First-principles data

| Crystal | Space group | Functional | Calculated E_gap [eV] |
|---|---|---|---|
| cesium lithium antimonide Cs2LiSb | F-43m | DD-RSH-CAM | 1.71 |
| Sr2Bi3 | Immm | HSE06 | 0.00 |
| MgCd2SeTe2 | P3m1 | HSE06@PBE | 1.63 |
| Co4As3PSeS3 | R3 | PBE0-1/3 | 3.07 |